First-principles data

At the HSE06 level, cubic Pb<sub>2</sub>AlNbO<sub>6</sub> in No. 225 shows a formation energy of -2.22 eV per atom.